* MoO2Cl2 adsorbed on the Mo(110) surface precovered with 10.7 × 10^14 Si atoms/cm², 1.12 nm² surface supercell: rev-vdW-DF2 (remark: this method missed its lab check on clean surfaces; an adsorbed state may be short-lived; it may split as it lands) E_ads − E_ads(clean surface), positive if weaker 2.89 eV
* NO on EtCp-precovered Ru(0001) (1.9 EtCp/nm²), 1.59 nm² surface supercell: optB88-vdW//rev-vdW-DF2 (remark: the same calculation in rev-vdW-DF2 missed its lab check on clean surfaces; the clean surface's cell may differ in width) E_ads − E_ads(clean surface), positive if weaker -0.18 eV
* O2 adsorbed on the Rh(111) surface precovered with 9.9 × 10^14 O atoms/cm², 1.01 nm² surface supercell: r2SCAN+rVV10//rev-vdW-DF2 (remark: the same calculation in rev-vdW-DF2 missed its lab check on clean surfaces; the layer rearranges into a higher form than its reference, and a lower one may exist; an adsorbed state may be short-lived; the search may have missed a lower arrangement of the layer; the slab's lower magnetic state isn't used) E_ads − E_ads(clean surface), positive if weaker 1.41 eV
* H2 adsorbed on the Ir(111) surface precovered with 13.6 × 10^14 F atoms/cm², 1.03 nm² surface supercell: RPBE//rev-vdW-DF2 (remark: the same calculation in rev-vdW-DF2 missed its lab check on clean surfaces; it binds differently on the clean surface) E_ads − E_ads(clean surface), positive if weaker -0.51 eV
* atomic Cu adsorbed on Al-terminated θ-CuAl2(001) precovered with 10.9 Al per nm², 1.46 nm² cell: RPBE//rev-vdW-DF2 (remark: the same calculation in rev-vdW-DF2 missed its lab check on clean surfaces; the surface itself rearranges) E_ads − E_ads(clean surface), positive if weaker -0.84 eV